FePtPdNi (#25) by GGA-PBE → formation energy -0.13 eV per atom
Pd3PtNiSi5 (P4mm) by PET-OMat-S (machine-learned potential) → formation energy -0.26 eV per atom
RbV4O8 (Cm) by PBE+U → formation energy -2.49 eV per atom
CsInMoS4 (#216) by GGA-PBE (remark: doubtful: it includes the strain energy of another functional's geometry) → formation energy -0.50 eV per atom